Calculated properties

According to hybrid DFT (HSE06), Ta4Au intermetallic (space group I4/m) (+1% biaxial strain parallel to (110)) has a density of states within about 0.2 eV of the Fermi energy of 0.695 states/eV per atom, a strain energy of 2.712 meV per atom and an avg. in-plane stress (+ = tension) of 2.396 GPa.